Calculations on MgAl₂As₂Te (space group Cmc2₁) with DFT (r2SCAN) yield a bulk modulus K of 59 GPa.
Calculations on the (111) surface plane of Mg₂Ir₆B (space group Fm3̄m) with RPA, on RPBE's structures yield an E_ads^RPA(CO) of -1.91 eV.
Calculations on the (20-1) surface of Cu3Al10Se17 (space group C2) with DFT (r2SCAN) yield a surface energy of 0.51 J m⁻².
Calculations on the (20-21) surface of W2OsN (space group P63/mmc) with DFT (r2SCAN) yield a surface energy of 3.15 J m⁻².
Calculations on ZrPt₅Al (space group Cmmm) with DFT (r2SCAN) yield a volumetric mass density of 16.63 g cm⁻³, an E_hull (compound itself excluded from the hull) of 46 meV atom⁻¹, a cohesion energy of 6.36 eV/atom and a density of states at the Fermi level of 0.27 per eV per atom.
With r2SCAN+rVV10, we obtain for Mg₂ZnO₃ (space group Immm) an atomic volume of 9.4 Å^3/atom.
Calculations on PtZn₂Ga (space group P6₃/mmc) with r2SCAN+rVV10 yield a magnetic moment per atom of 0.00 Bohr magnetons per atom.
Calculations on LiSrN (space group P4/mmm) with r2SCAN+rVV10 yield a volumetric mass density of 3.28 g cm⁻³, a cohesion energy of 3.27 eV/atom and a density of states at the Fermi level of 0.148 per eV per atom.
Calculations on HfPd₂Cu (space group I4/mmm) with DFT (r2SCAN) yield an E_f of -0.64 eV/atom.
With PBEsol, with faces that a learned potential relaxed and DFT didn't, we obtain for Ca₄Sb₅ (space group I4/mmm) (face: (0 0 1)) an E_f (5 nm NP, from slabs relaxed by MLIP, not DFT) of -0.544 eV/atom.
Calculations on CuAu-type copper indium disulfide with DFT (r2SCAN) yield a volumetric mass density of 4.74 g cm⁻³, an E_hull (compound itself excluded from the hull) of -42 meV atom⁻¹ and a cohesion energy of 3.69 eV/atom. When CuInS2 (roquesite, chalcopyrite type, I-42d) is measured, the density is 4.74 g/cm³ (from X-ray cell).
Calculations on Na₂CuVS₄ (space group Fddd) with hybrid DFT (HSE06) yield a computed Eg^dir of 2.21 eV.